First-principles data

| crystal | system | method | remark | result |
|---|---|---|---|---|
| substitutional H at a lattice site 0.7 Å below the stepped Mo(321) surface | H displaced to one side of the vacant site, energy includes forming the vacancy | rev-vdW-DF2 | metastable, as the impurity lies lower away from the site | h_H above the clean-surface top atomic plane 0.08 angstrom; off-site displacement of H 2.30 angstrom; distance between H and the closest Mo atom 1.89 angstrom; QTAIM charge of H -0.42 e; maximum displacement of the host atoms 0.09 angstrom |
| H in place of one W atom in the top plane of the W(100) surface | H sits at the side of the vacancy, whose formation is included | rev-vdW-DF2 | metastable, as the impurity lies lower away from the site | h_H above the clean-surface top atomic plane -0.14 angstrom; off-site displacement of H 1.19 angstrom; distance between H and the closest W atom 1.90 angstrom; QTAIM charge of H -0.39 e; maximum displacement of the host atoms 0.31 angstrom |
| H at a subsurface interstitial site of Pd(111) | hydrogen overlayer of 10.1 atoms/nm² (6 per cell), most loosely bound atom at its most stable interstitial site within a depth of 2.15 Å, others left adsorbed | rev-vdW-DF2 | - | h_H above the clean-surface top atomic plane -0.84 angstrom; distance between H and the closest Pd atom 1.85 angstrom; nearest-neighbor H–H distance between this atom and the rest of the layer 3.27 angstrom; QTAIM charge of H -0.01 e |
| substitutional H at a lattice site 0.7 Å below the stepped Ir(211) surface | H displaced to one side of the vacant site, energy includes forming the vacancy | rev-vdW-DF2 | metastable, as the impurity lies lower away from the site | h_H above the clean-surface top atomic plane -0.42 angstrom; off-site displacement of H 1.65 angstrom; distance between H and the closest Ir atom 1.80 angstrom; QTAIM charge of H -0.09 e; maximum displacement of the host atoms 0.12 angstrom |
| interstitial H atom just below the stepped (211) surface of rhodium | energetically most favourable site up to 2.15 Å into the slab, at 1.4 H atoms per square nanometre | rev-vdW-DF2 | - | h_H above the clean-surface top atomic plane -1.98 angstrom; distance between H and the closest Rh atom 1.82 angstrom; QTAIM charge of H -0.07 e |
| H in place of one Zr atom 4.3 Å below the Si-terminated ZrSi2(021) surface | axes c < a < b, H sits at the side of the vacancy, whose formation is included | rev-vdW-DF2 | - | h_H above the clean-surface top atomic plane -3.00 angstrom; off-site displacement of H 1.90 angstrom; distance between H and the closest Si atom 1.79 angstrom; distance between H and the closest Zr atom 2.00 angstrom; QTAIM charge of H -0.49 e; maximum displacement of the host atoms 0.22 angstrom |
| the transition state for diffusion of H into the Si-terminated PtSi(011) surface | axes b < a < c, the most weakly bound atom of an adsorbed layer of 10.1 H atoms/nm² (8 per cell), with the others left on the surface, between its most stable site up to 2.37 Å deep and that 2.37 to 4.73 Å deep | rev-vdW-DF2 | - | h_H above the clean-surface top atomic plane -3.65 angstrom; distance between H and the closest Si atom 1.72 angstrom; distance between H and the closest Pt atom 1.74 angstrom; nearest-neighbor H–H distance between this atom and the rest of the layer 5.23 angstrom; QTAIM charge of H -0.29 e |
| substitutional H at the Ti site 3.1 Å below the Si/Ti-terminated TiSi(210) surface | axes b < c < a, H sits at the side of the vacancy, whose formation is included | rev-vdW-DF2 | - | h_H above the clean-surface top atomic plane -1.80 angstrom; off-site displacement of H 1.96 angstrom; distance between H and the closest Ti atom 1.91 angstrom; distance between H and the closest Si atom 2.30 angstrom; QTAIM charge of H -0.49 e; maximum displacement of the host atoms 0.18 angstrom |
| subsurface interstitial H under the Si-terminated Mo3Si(110) surface | the most weakly bound atom of an adsorbed layer of 10.3 H atoms/nm² (7 per cell), with the others left on the surface, most stable site 2.15 to 4.3 Å deep | rev-vdW-DF2 | - | h_H above the clean-surface top atomic plane -4.08 angstrom; distance between H and the closest Mo atom 1.80 angstrom; nearest-neighbor H–H distance between this atom and the rest of the layer 5.06 angstrom; QTAIM charge of H -0.45 e |
| substitutional H at the Co site 4.3 Å below the Co/Si-terminated CoSi(100) surface | H displaced to one side of the vacant site, energy includes forming the vacancy | rev-vdW-DF2 | - | h_H above the clean-surface top atomic plane -3.51 angstrom; off-site displacement of H 1.36 angstrom; distance between H and the closest Co atom 1.62 angstrom; QTAIM charge of H -0.18 e; maximum displacement of the host atoms 0.10 angstrom |